{"compound": "Si_C defect near the polar-face SiO2/4H-SiC interface", "system": "3.0 Å inside 4H-SiC from interface 2, where its C face (000-1) meets SiO2, site bonded to 4 Si", "method": "HSE06", "remark": "one site in one model; this method missed its lab check", "C-13 Fermi contact hyperfine constant A_iso of the most spin-polarized atom, charge state -1 [MHz]": 61.1}